| Formula | Space group | Method | Share of the positive part of the expansion at 300 K that modes with a negative Grüneisen parameter cancel, by HSE06 [%] |
|---|---|---|---|
| CuAu-ordered Ga2AsP | P-4m2 | first-order quasi-harmonic phonons in HSE06 (with r2SCAN's k-mesh correction) | 9 |